With transition-state theory on optB88-vdW//r2SCAN+rVV10 (no better than guessing on published processes), we obtain for the initial uptake of (cyclopentadienyl)tris(dimethylamido)hafnium after the inhibitor trimethoxy(propyl)silane (100 Pa; a layer with a one-molecule gap in each cell wherever it stays) on bare Ru(0001) versus amorphous HfO2 with 6.7 OH per nm² (precursor at 10 Pa) (remark: r2SCAN+rVV10 missed its lab check on sticking probabilities; first steps on ideal surfaces, not a film's selectivity; one patch of a glass that a learned potential made; this approach missed its lab check on selectivity; uptake on Ru(0001) may be too high) a log10(R_Ru(0001)/R_HfO2) for uptake at 150 °C of 12.5.